First-principles data

| Compound | Space group | Case | Theory | Remark | Result |
|---|---|---|---|---|---|
| Ge(110) surface with all other sites capped by H | - | band of the antisymmetric Si-Cl stretch of Cl bonded to Si (one mode per cell) at the reacting site after the step SiH2Cl2(g) → SiHCl2* + H* (at two bonded surface atoms (bare Ge and bare Ge)), lateral cell size 1.4 nm² | DFT (PBEsol) | the product may have lower forms | harmonic normal-mode frequency 546 cm⁻¹ |
| hydroxylated (-111)-oriented monoclinic HfO2 surface with 2.3 × 10¹⁴ terminal and 2.3 × 10¹⁴ bridging OH per cm² | - | band of the O-H stretch of OH bonded to Hf (one mode per cell) at the reacting site before the step O-H* + Hf(OMe)4 → O-Hf(OMe)3* + MeOH, lateral cell size 1.3 nm² | r2SCAN+rVV10 | such values missed their lab check in r2SCAN+rVV10 | harmonic normal-mode frequency 3809 cm⁻¹; fundamental frequency in the Morse oscillator model 3623 cm⁻¹; harmonic wavenumber ν̃ of the deuterated analogue (D instead of H) 2772 cm⁻¹ |
| diamond cubic Si | Fd-3m, No. 227 | nearest-neighbor H_i–Pd_Si pair, charge 0, C1 symmetry, local vibrational mode: the highest of 2, mainly a stretch of Pd-H | PBEsol at r2SCAN's lattice | - | harmonic frequency calculated in the 64-atom host supercell with one k-point 1614 cm⁻¹ |
| low-cristobalite SiO2(101) (NH2 coverage: 4.9 nm⁻²) | - | band of the scissor of CH2 bonded to C and N (mixed with the antisymmetric deformation of CH3 bonded to N; antisymmetric deformation of CH3 bonded to C; 2 modes per cell) at the reacting site after the step N-H* + Hf(NEtMe)4 → N-Hf(NEtMe)3* + HNEtMe, lateral cell size 1.6 nm² | rev-vdW-DF2 | such values missed their lab check in r2SCAN+rVV10; one of several forms of this termination; the product may have lower forms | ω_harm (intensity-weighted mean) 1451 cm⁻¹ |
| (0001)-oriented α-Al2O3 with a hydroxylated surface (15.3 bridging OH sites/nm²) | - | band of the bend of CH bonded to two C (mixed with the C-C stretch of CH bonded to two C; the highest in wavenumber of 7 such; one mode per cell) at the reacting site after the step O-H* + Hf(MeCp)2Me(OMe) → O-Hf(MeCp)2(OMe)* + CH4, lateral cell size 1.4 nm² | rev-vdW-DF2 | such values missed their lab check in r2SCAN+rVV10; the product may have lower forms | harmonic normal-mode frequency 1384 cm⁻¹ |
| 4H-CSi | - | nearest-neighbor P_Si–C_Si pair, 4H polytype, charge +1, C1 symmetry, local vibrational mode: the 3rd highest of 7, mostly of atoms other than the defect's C and P, in a phonon gap | RPBE at r2SCAN's lattice | its lab check passed, but had no case like this | mode frequency (harmonic) 706 cm⁻¹ |
| wurtzite GaN | P63mc, No. 186 | nearest-neighbor H_i–V_N pair, charge 0, Cs symmetry, local vibrational mode: the 3rd highest of 3, a bend or wag of H across its bonds to Ga and Ga | PBEsol at r2SCAN's lattice | - | mode frequency (harmonic) 756 cm⁻¹ |
| β-N4Si3 | - | C_i defect, charge +1, C1 symmetry, local vibrational mode: the 2nd highest of 2, mostly of atoms other than the defect's C, in a phonon gap | r2SCAN meta-GGA | its lab check passed, but had no case like this; may lie within the host's longitudinal optical band | mode frequency (harmonic) 753 cm⁻¹ |
| monoclinic GaInO4Zn | P2/m, No. 10 | nearest-neighbor Zn_Ga–N_O pair, Ga and Zn ordered in rows, charge +3, C1 symmetry, local vibrational mode: the 2nd highest of 3, an asymmetric O-N-O stretch | PBEsol at r2SCAN's lattice | its lab check passed, but had no case like this | mode frequency (harmonic) 938 cm⁻¹ |